Simulation summary

Q: What does r2SCAN+U give for VTcO4 [No. 109]?
A: The energy by which the lowest altermagnetic ordering is favored over its best non-AM competitor is -2.0 meV per magnetic atom.

Q: What does r2SCAN+U give for AgFeF5 [No. 15]?
A: The energy by which the lowest altermagnetic ordering is favored over its best non-AM competitor is -28.9 meV per magnetic atom.